Simulation summary

Task: estimate the PET-OMat-S (machine-learned potential) result for Pt5CoAl4 (P4/mmm).
Answer: volume 14 Å³ per atom

Task: estimate the HSE12s result for SrCrF6 (No. 225).
Answer: largest spin moment on one atom 2.079 μB

Task: estimate the revTPSS result for CrMg6 (Fm-3m) (remark: not the ground state).
Answer: volume 23 Å³ per atom

Task: estimate the LAK result for Ta5Co (No. 123).
Answer: computed band gap 0.0 eV

Q: What does TASK give for Cs2SH2Br4 (I4/mmm)?
A: The hole mass (harmonic mean over directions) is 3.843 m_e.

Q: What does r²SCAN give for Sc2TiN3 (No. 139)?
A: The volume is 11 Å³ per atom.

Q: What does DFT-LDA give for MnPdSeS3 (No. 8) (on the lattice of MnNiSeS3)?
A: The computed band gap is 0.0 eV.

Q: What does r²SCAN give for FePdF6 (No. 148)?
A: The lattice constant a is 5.014 Å, the lattice constant c is 13.76 Å, the density is 4.592 g/cm³ and the mean distance to the nearest neighbour is 1.939 Å.

Task: estimate the PET-OMat-S (machine-learned potential) result for Sn5C4Si3 (No. 156) (remark: without LO-TO splitting).
Answer: highest zone-center phonon 891 cm⁻¹

Task: estimate the r²SCAN result for Ca3Ni2O5 (Cmmm).
Answer: volume 12 Å³ per atom

Task: estimate the HSE result for Al (No. 223).
Answer: density of states within about 0.2 eV of the Fermi level 0.320 states/eV per atom

Task: estimate the GGA-PBEsol result for Sn4GeTe5 (No. 79).
Answer: volume 30 Å³ per atom